When Ir substituting for Nb in 2H-NbS2 in P63/mmc (1 in 8) is calculated with vdW-DF3-opt1 (remark: doubtful: the cells may differ in a second way, such as a distortion that only some of them made, so their differences needn't come from the stated change), the electronic DOS in a window of about ±0.4 eV centered on the Fermi energy is 0.401 states/eV per atom.
We ran r²SCAN+rVV10 on a neutral Au vacancy in V2Co2Au in P4/mbm (30-atom cell) and found that its electronic DOS in a window of about ±0.4 eV centered on the Fermi energy is 0.923 states/eV per atom.